Calculated properties

Formula, Symmetry, Case, Functional, Remark, Result
interstitial O in amorphous In-Ga oxide (In:Ga = 1:1), -, "at a site where it rests at charge 0 as a peroxide ion, with O bonded to Ga at 1.94 Å, In at 2.27 Å, and O bonded to Ga at 1.89 Å, Ga at 2.07 Å", HSE06 (relaxed in HSE06), "a learned potential made the glass; not checked against measurements, and a related check on crystals missed; one site in one model", effective electron correlation energy (U) -0.98 eV
4H-SiC, P63mc, "Al on Si's site next to Ge on Si's site, 4H polytype, charge 0, spin 1/2, on the hexagonal site of Si and the hexagonal site of Si, about C1 symmetry, nucleus: C with 3 Si at 1.88 Å and 1 Ge at 1.98 Å, 6.3 Å from the atom with the most spin", HSE, probably depends on the cell's size, ¹³C Fermi contact term a 6.44 MHz; ¹³C anisotropic hyperfine parameter b (A∥ = a + 2b) 9.25 MHz; atomic spin population (Voronoi partitioning) 0.084 electrons; PAW-sphere s spin population of the atom 0.003 electrons; PAW-sphere p spin population of the atom 0.051 electrons
La₂Hf₂O₇ glass, -, "reaction Hf-O + NH3 → Hf-NH2 + H-O of one molecule with one Hf-O bond, at one 1.99 Å bond picked for a low product, with the attacked Hf bonded to 5 O, and the leaving O to 2 Hf and 2 La at angles of 95°, 124° and 127° to the bond, at the transition state", r2SCAN+rVV10, a learned potential made the glass; other bonds change too; the attacked bond doesn't fully break; a higher saddle may lie on the way, imaginary frequency (rest of the glass fixed) 616 cm-1; internuclear distance r between the attacked hafnium and the leaving oxygen 2.12 Å; Hf–N distance (attacked atom to the molecule's N) 2.44 Å; N(molecule)–H(transferred) distance 1.30 Å; distance of the transferred hydrogen atom from the leaving oxygen atom 1.16 Å
amorphous InGaZnO_x (In/Ga/Zn molar ratio 5/1/6), -, "13 O atoms (those within 4 Å of the defect) at interstitial H (charge -1; as H on metal; nearest metals Zn at 1.6 Å, Zn at 1.7 Å, In at 3.1 Å, In at 3.4 Å and Zn at 3.4 Å)", r²SCAN, "not checked against measurements; a learned potential made the glass; usually not the lowest form at this charge; includes a lasting rearrangement of the glass; without the cell's charged background, about 0.2 eV higher per unit of positive charge", average initial-state O 1s core-level binding energy shift relative to the same atoms in the defect-free structure -0.02 eV